Co4AgRuAl4 in P2/m / DFT-PBEsol / mean interatomic distance between silver and its 12 nearest neighbouring atoms: 2.713 angstrom / mean interatomic distance between ruthenium and its 12 nearest neighbouring atoms: 2.684 angstrom
Zr8AgAuIn2 in C2/m / DFT-r2SCAN / mean interatomic distance between silver and its 12 nearest neighbouring atoms: 3.126 angstrom / mean interatomic distance between gold and its 12 nearest neighbouring atoms: 3.120 angstrom
Ti2Ag5Au in Cmmm / DFT-r2SCAN / mean interatomic distance between silver and its 12 nearest neighbouring atoms: 2.887 angstrom
Ni4CuAgAl2 in Cmmm / DFT-r2SCAN / mean interatomic distance between silver and its 12 nearest neighbouring atoms: 2.612 angstrom
Pt6CdAg3 in Pm / DFT-PBEsol / mean interatomic distance between silver and its 12 nearest neighbouring atoms: 2.810 angstrom / mean interatomic distance between cadmium and its 12 nearest neighbouring atoms: 2.809 angstrom